Simulation summary

RuS4Y6 (#63) by DFT (r2SCAN) → states at the Fermi level 0.41 per eV per atom
GeVSe4 (P2/m) by r²SCAN+rVV10 → states at the Fermi level 0.52 per eV per atom